DFT results

OH-terminated amorphous SiO₂ (4.1 OH nm⁻²), band of the Si-O stretch of OH bonded to Si (the lower in wavenumber of 2 such; one mode per cell) at the reacting site after the step O-H* + Hf(NEtMe)4 → O-Hf(NEtMe)3* + HNEtMe, 1.5 nm² supercell; r2SCAN+rVV10 (remark: not checked against measurements; one small patch, and a learned potential made the glass; the product may have lower forms); infrared intensity (per cell, field normal to the surface): 4.7 km/mol